Task: estimate the HSE06 ΔSCF on r²SCAN+rVV10 geometries result for a Br atom (bonded to 2 La of the surface; accepting an H bond from O) of reacted HBr (split into Br (on La) and H (on O)) on clean hexagonal La₂O₃(0001) (adsorbed at an areal density of 0.83/nm²) (remark: its lab check passed, but had no case like this; other products may be lower; a little less sure, as it converged slowly).
Answer: Br 3d5/2 core ionization energy (relative to the vacuum level of the surface with no adsorbate, calibrated using one experimental peak) 72.90 eV

Task: estimate the PBEsol ΔSCF on r²SCAN+rVV10 geometries result for a Br atom (in Br3Si; bonded to Si, and to Hf of the surface; one of 2 alike) of reacted SiBr4 (split into Br3Si (on Hf and O) and Br (on Hf)) on OH-terminated m-HfO₂(1̄11) (terminal OH: 2.3 nm⁻², bridging OH: 2.3 nm⁻²) (adsorbed at an areal density of 0.76/nm²) (remark: its lab check passed, but had no case like this; other products may be lower).
Answer: Br 3d5/2 core ionization energy (relative to the vacuum level of the surface with no adsorbate, calibrated using one experimental peak) 74.69 eV

Q: What does PBEsol ΔSCF on r²SCAN+rVV10 geometries give for a Br atom (in Br2Sb; bonded to Sb; one of 2 alike) of the adsorbed product of the step O-H* + SbBr3 → O-SbBr2* + HBr on α-cristobalite SiO₂(101) surface with 4.9 single silanol groups per nm² (adsorbed at an areal density of 0.61/nm²) (remark: its lab check passed, but had no case like this; the product may have lower forms; less sure, as electrons probably drifted into a level that the hole pulls down)?
A: The Br 3d5/2 core ionization energy (relative to the vacuum level of the surface with no adsorbate, calibrated using one experimental peak) is 74.91 eV.

Q: What does r²SCAN ΔSCF on r²SCAN+rVV10 geometries give for a Br atom (bonded to Ti, and to Ti of the surface; one of 4 alike) of intact adsorbed TiBr4 on pristine TiN(100) (adsorbed at an areal density of 0.86/nm²) (remark: its lab check passed, but had no case like this)?
A: The Br 3d5/2 core-level binding energy relative to EF (calibrated against one experimental peak) is 69.46 eV.